DFT results

Mg13S12Te (C2/m)
functional: r2SCAN meta-GGA
density ρ: 2.89 g cm⁻³
energy above the convex hull of competing phases: 31 meV/atom
atomization energy per atom: 3.90 eV atom⁻¹

Al8Lu3Tm (R3m)
functional: DFT (PBEsol)
density ρ: 6.65 g cm⁻³
energy above the convex hull of competing phases: 1 meV/atom
DOS at EF: 0.65 per eV per atom

SrB6O10 (P21)
functional: r2SCAN meta-GGA
compression modulus: 162 GPa

Ba7Ca8LiO16 (P1)
functional: r2SCAN0
net spin moment: 0.03 μB/atom